DFT results

We ran r²SCAN+rVV10 on a surface Co atom (bonded to 7 Si, and to Cl of the adsorbate; 0.5 Å below the adsorbate-free surface's top heavy atom) beside reacted SiMeCl3 (split into CH3Cl2Si (on Co and Si) and Cl (on Co and Si)) on bare CoSi₂(111) slab whose topmost trilayer is Si–Co–Si (coverage 0.91 per nm²) (remark: other products may be lower) and found that its shortest Co–Si bond length is 2.26 Å, its d_max(Co–Si) is 2.38 Å and its bond length between surface Co and adsorbate Cl is 2.41 Å.